[B2GP-PLYP-D3(BJ)//ωB97X-D3(BJ)] gas-phase dissociative electron attachment e⁻ + ZrMeF → ZrMe⁻ + F (remark: not checked against measurements; a ground state's spin is unsure; spin-contaminated): thermodynamic threshold energy at 0 K = 6.12 eV
[ωB97M-V//ωB97X-D3(BJ)] the gas-phase dissociative ionization e⁻ + As(O)H2 → As(O)H⁺ (rearranged) + H + 2 e⁻ (remark: not checked against measurements): thermodynamic threshold energy at 0 K = 9.68 eV
[CCSD(T)//ωB97X-D3(BJ)] gas-phase dissociative electron attachment e⁻ + SnH2Et2 → SnH2Et + C2H5⁻ (remark: not checked against measurements): thermodynamic threshold energy at 0 K = 3.01 eV
[r2SCAN-D4//ωB97X-D3(BJ)] the gas-phase ion-pair formation e⁻ + FeCpCl → FeCp⁺ + Cl⁻ + e⁻ (remark: not checked against measurements): thermodynamic threshold energy at 0 K = 7.89 eV
[CCSD(T)//ωB97X-D3(BJ)] gas-phase dissociative electron attachment e⁻ + MoO(NMe2) → Mo(NMe2)⁻ + O (remark: not checked against measurements; some of this molecule's thresholds have a large triples correction): thermodynamic threshold energy at 0 K = 6.13 eV
[ωB97M-V//ωB97X-D3(BJ)] the gas-phase ion-pair formation e⁻ + MoOClBr → MoOBr⁺ + Cl⁻ + e⁻ (remark: not checked against measurements): thermodynamic threshold energy at 0 K = 9.00 eV
[PBE0-D3(BJ)//ωB97X-D3(BJ)] the gas-phase ion-pair formation e⁻ + MoCl4(NCMe)2 → MoCl3(NCMe)2⁺ + Cl⁻ + e⁻, NCMe: acetonitrile (remark: not checked against measurements): thermodynamic threshold energy at 0 K = 5.34 eV
[PBE0-D3(BJ)//ωB97X-D3(BJ)] gas-phase dissociative ionization e⁻ + Rh(thd)(CO)2 → Rh(CO)2 + thd⁺ (rearranged) + 2 e⁻, thd: 2,2,6,6-tetramethyl-3,5-heptanedionato (remark: not checked against measurements): thermodynamic threshold energy at 0 K = 10.27 eV
[r2SCAN-D4//ωB97X-D3(BJ)] reaction GeClI(g) + e⁻ → GeI⁺(g) + Cl(g) + 2e⁻ (remark: not checked against measurements): thermodynamic threshold energy at 0 K = 11.28 eV
[ωB97M-V//ωB97X-D3(BJ)] gas-phase dissociative electron attachment e⁻ + InH2Me → InH2⁻ + CH3 (remark: not checked against measurements): thermodynamic threshold energy at 0 K = 1.40 eV
[r2SCAN-D4//ωB97X-D3(BJ)] gas-phase reaction e + ZrHCl → ZrH + Cl⁺ + 2e (remark: not checked against measurements; a ground state's spin is unsure): thermodynamic threshold energy at 0 K = 18.19 eV
[r2SCAN-D4//ωB97X-D3(BJ)] gas-phase dissociative ionization e⁻ + PhNMe2 → C7H8N (SMILES C[N]c1ccccc1) + CH3⁺ + 2 e⁻, parent molecule: N,N-dimethylaniline: thermodynamic threshold energy at 0 K = 12.76 eV
[B2GP-PLYP-D3(BJ)//ωB97X-D3(BJ)] gas-phase SiF2⁺ production via e⁻ + SiF2(NiPr2) → SiF2⁺ + NiPr2 + 2e⁻ (remark: not checked against measurements): thermodynamic threshold energy at 0 K = 12.70 eV
[r2SCAN-D4//ωB97X-D3(BJ)] gas-phase reaction e + SiCl(NH2)2 → Si(NH2)2 + Cl⁺ + 2e (remark: not checked against measurements): thermodynamic threshold energy at 0 K = 16.07 eV
[PBE0-D3(BJ)//ωB97X-D3(BJ)] the gas-phase dissociative ionization e⁻ + NiCl2(NH3) → NiCl(NH3) + Cl⁺ + 2 e⁻ (remark: not checked against measurements): thermodynamic threshold energy at 0 K = 16.32 eV
[PBE0-D3(BJ)//ωB97X-D3(BJ)] gas-phase ion-pair formation e⁻ + SiMe3(OMe) → SiMe3⁺ + OCH3⁻ + e⁻ (remark: not checked against measurements): thermodynamic threshold energy at 0 K = 9.60 eV
[B2GP-PLYP-D3(BJ)//ωB97X-D3(BJ)] the gas-phase dissociative ionization e⁻ + ZrHF → ZrH + F⁺ + 2 e⁻ (remark: not checked against measurements; a ground state's spin is unsure): thermodynamic threshold energy at 0 K = 24.19 eV
[PBE0-D3(BJ)//ωB97X-D3(BJ)] the gas-phase ion-pair formation e⁻ + SiCpCl3 → SiCpCl2⁺ + Cl⁻ + e⁻ (remark: not checked against measurements): thermodynamic threshold energy at 0 K = 7.56 eV
[ωB97M-V//ωB97X-D3(BJ)] the gas-phase dissociative electron attachment e⁻ + MoO3 → MoO2 + O⁻ (remark: not checked against measurements; unsure, as CCSD(T) disagrees): thermodynamic threshold energy at 0 K = 4.23 eV
[PBE0-D3(BJ)//ωB97X-D3(BJ)] the gas-phase dissociative ionization e⁻ + SiMe → Si⁺ + CH3 + 2 e⁻ (remark: not checked against measurements): thermodynamic threshold energy at 0 K = 11.16 eV
[r2SCAN-D4//ωB97X-D3(BJ)] the gas-phase dissociative electron attachment e⁻ + tBuNH2 → (CH3)2CNH2 + CH3⁻, parent molecule: tert-butylamine (remark: not checked against measurements): thermodynamic threshold energy at 0 K = 3.16 eV
[PBE0-D3(BJ)//ωB97X-D3(BJ)] gas-phase ion-pair formation e⁻ + ZnMe(NSi2H6) → ZnMe⁺ + NSi2H6⁻ + e⁻ (remark: not checked against measurements): thermodynamic threshold energy at 0 K = 8.38 eV
[ωB97M-V//ωB97X-D3(BJ)] gas-phase dissociative ionization e⁻ + ZnCl(hfac) → Zn(hfac)⁺ + Cl + 2 e⁻, hfac: hexafluoroacetylacetonato (remark: not checked against measurements): thermodynamic threshold energy at 0 K = 12.28 eV
[r2SCAN-D4//ωB97X-D3(BJ)] gas-phase dissociative electron attachment e⁻ + AlH(NMe2)2 → Al(NMe2)2 + H⁻ (remark: not checked against measurements): thermodynamic threshold energy at 0 K = 2.83 eV
[ωB97M-V//ωB97X-D3(BJ)] reaction MnI(CO)4(g) + e⁻ → Mn(CO)4⁺(g) + I(g) + 2e⁻ (remark: not checked against measurements; far from the other functionals; a ground state's spin is unsure): thermodynamic threshold energy at 0 K = 9.33 eV
[r2SCAN-D4//ωB97X-D3(BJ)] dissociative electron attachment to gas-phase BiS producing Bi⁻ and S (remark: not checked against measurements): thermodynamic threshold energy at 0 K = 2.27 eV
[ωB97M-V//ωB97X-D3(BJ)] gas-phase dissociative electron attachment e⁻ + RuMe(CO)2 → Ru(CO)2⁻ + CH3 (remark: not checked against measurements; unsure, as CCSD(T) disagrees): thermodynamic threshold energy at 0 K = 1.12 eV
[r2SCAN-D4//ωB97X-D3(BJ)] reaction AlF3(py)(g) + e⁻ → AlF3⁻(g) + C5H5N(g), py: pyridine (remark: not checked against measurements): thermodynamic threshold energy at 0 K = 0.82 eV
[PBE0-D3(BJ)//ωB97X-D3(BJ)] electron-impact fragmentation of NH2 gas into the cation NH⁺ and the atomic anion H⁻ (remark: not checked against measurements; a ground state's spin is unsure): thermodynamic threshold energy at 0 K = 17.02 eV
[r2SCAN-D4//ωB97X-D3(BJ)] gas-phase dissociative ionization e⁻ + InMe2(vinyl) → InMe(vinyl) + CH3⁺ + 2 e⁻ (remark: not checked against measurements): thermodynamic threshold energy at 0 K = 12.58 eV
[B2GP-PLYP-D3(BJ)//ωB97X-D3(BJ)] gas-phase reaction e + NCl2Br → NClBr + Cl⁺ + 2e (remark: not checked against measurements): thermodynamic threshold energy at 0 K = 14.35 eV
[B2GP-PLYP-D3(BJ)//ωB97X-D3(BJ)] reaction AsHBr(g) + e⁻ → AsBr⁺(g) + H(g) + 2e⁻ (remark: not checked against measurements): thermodynamic threshold energy at 0 K = 11.36 eV